When an adlayer of atomic Ru on Al/Ru-terminated RuAl(110) (1.01 nm² cell) is calculated with RPBE//rev-vdW-DF2 (remark: not checked against measurements; lies above a mixture of thinner and denser layers in rev-vdW-DF2; the program warned about an electronic state), the average formation energy per adsorbate at a coverage of 5.9 nm⁻², relative to bulk Ru is 0.85 eV and the average formation energy per adsorbate at a coverage of 7.9 nm⁻², relative to bulk Ru is 0.73 eV.